Task: estimate the transition-state theory on r²SCAN+rVV10 result for the reaction Hf(OtBu)4 → Hf(OtBu)3* + OtBu* (Hf(OtBu)4 = tetrakis(tert-butoxo)hafnium) at a full inhibitor layer of butanethiol (bound by BuSH → C4H9* + S* + ½ H2; 2.7 per nm²) on pristine W(110) (1.48 nm² cell, gas at 10 Pa) (remark: not checked against measurements; the inhibitors move aside, over an unknown barrier; the product can fall back, so it assumes a further step that takes 1 s; with estimated vibrations).
Answer: lg(r<sub>net</sub> / s⁻¹) per site, competing pathways excluded, T = 150 °C -36.8, lg(r<sub>net</sub> / s⁻¹) per site, competing pathways excluded, T = 250 °C -34.0 and lg(r<sub>net</sub> / s⁻¹) per site, competing pathways excluded, T = 350 °C -32.0

Task: estimate the optB88-vdW//rev-vdW-DF2 result for HCOOH* + F* → HCOO* + HF* on Ru(0001) (remark: not checked against measurements).
Answer: reaction energy for separately adsorbed reactants and products -0.28 eV

Q: What does dielectric-dependent range-separated hybrid r²SCAN give for O_Se + V_Se (same atomic plane) in a free-standing 2H-MoSe<sub>2</sub> ML (remark: such values missed their lab check)?
A: The (0/−) charge transition level above the VBM is 1.70 eV, the (0/−) charge transition level below the CBM is 0.73 eV and the CTL (0/-1) w.r.t. vacuum is -4.28 eV.

Task: estimate the DFT-PBEsol result for the band of the Si-N stretch of NH2 bonded to Si (mixed with the motion of the slab's own bonds; rock of NH2 bonded to Si; 2 modes per cell) at the reacting site before the step N-H* + HfCl4 → N-HfCl3* + HCl on alpha-cristobalite SiO<sub>2</sub> (101) surface carrying 4.9 × 10¹⁴ NH<sub>2</sub>/cm² (1.6 nm² cell) (remark: not checked against measurements; one of several forms of this termination; rough, from few k-points).
Answer: sum of the two in-plane components of the infrared intensity per cell 68 km/mol

Q: What does DFT (r2SCAN) give for a defect pair of a substitutional C impurity at the Si site and a substitutional Ge impurity at the Si site (CSi–GeSi) in β-Si<sub>3</sub>N<sub>4</sub> [P6<sub>3</sub>/m] (charge -1, C1 symmetry, local vibrational mode: the only one found about its light atoms, mostly of atoms other than the defect's C, in a phonon gap) (remark: the defect has a further local mode, which wasn't calculated)?
A: The fractional contribution of the defect's carbon atom to the kinetic energy of the mode is 0.02.

Q: What does rev-vdW-DF2 give for the surface reaction CuI* + B* = Cu* + BI* on the (111) facet of Cu (remark: this method missed its lab check; the saddle is only one stage's, and another may be higher; a lower minimum lies just before the saddle; DFT didn't follow the whole path; the top lies below the separated reactants or products)?
A: The E<sub>a</sub> relative to separately adsorbed reactants is -0.14 eV.

Q: What does DFT (r2SCAN) give for an O atom (bonded to 2 In and 2 Zn; 3.02 Å from the defect) at an O vacancy holding one H (charge +1; as H on metal; the missing O was bonded to 2 In, 1 Ga and 1 Zn; nearest metals Ga at 2.0 Å, In at 2.0 Å, In at 2.5 Å, Zn at 2.8 Å and Zn at 3.5 Å) in InGaZnO<sub>4</sub> (amorphous, low density, 4.75 g/cm³) (remark: such values missed their lab check; a learned potential made the glass)?
A: The ¹⁷O quadrupole coupling C_Q (eQV_zz/h) is -2.09 MHz and the quadrupolar asymmetry parameter η<sub>Q</sub> is 0.53.

Q: What does LC-ωPBE-D3(BJ)/SMD//B3LYP-D4 give for the Si-O bond-breaking step in wet etching of low-k SiCOH (modeled by the Si(CH<sub>3</sub>)(OH)<sub>2</sub>-OH cluster) by HF in water (3 further explicit waters, etchant at 1 mol/L, associative path) (remark: this method missed its lab check; the change with temperature is unreliable)?
A: The log10(k<sub>Eyring</sub>/s⁻¹) per bond at 80 °C with 1 mol/L etchant is -0.3.